First-principles data

Task: estimate the HSE06 result for Hg2SeS (C2/m, no. 12) (constrained to the Pb2SeS lattice).
Answer: theoretical direct gap Eg,dir 0.491 eV

Q: What does PBEsol give for Zn5S4Te (P3m1, no. 156) (-1% uniaxial deformation along [1-100]) (remark: doubtful: the gap is so narrow that the bands may be crossed or inverted)?
A: The theoretical direct gap Eg,dir is 0.064 eV.